With r2SCAN, we obtain for an O atom (bonded to 2 Ga and 1 Zn; 3.57 Å from the defect) at interstitial H (charge +1; as a hydroxyl; nearest metals Zn at 2.4 Å, Zn at 2.4 Å, In at 2.7 Å, In at 2.7 Å and In at 2.7 Å) in amorphous InGaZnO4 of low density (5.24 g/cm³) (remark: not checked against measurements; a learned potential made the glass; without the cell's charged background, about 0.2 eV higher per unit of positive charge; with the core hole its sign may differ) a ΔEB(O 1s, initial state) with respect to the pristine-film O average of 0.18 eV and an initial-state ΔBE(O 1s) vs. the same atom without the defect of 0.14 eV.
With r2SCAN, we obtain for an O atom (bonded to 2 Ga and 1 Zn; 3.44 Å from the defect) at interstitial H (charge -1; as H on metal; nearest metals Ga at 1.5 Å, Zn at 2.6 Å, Ga at 3.0 Å, Ga at 3.0 Å and Ga at 3.1 Å) in amorphous phase of In-Ga-Zn-O with 1:3:2 cation stoichiometry (remark: not checked against measurements; a learned potential made the glass; usually not the lowest form at this charge; without the cell's charged background, about 0.2 eV higher per unit of positive charge; with the core hole its sign may differ) a ΔEB(O 1s, initial state) with respect to the pristine-film O average of 0.18 eV and an initial-state ΔBE(O 1s) vs. the same atom without the defect of -0.02 eV.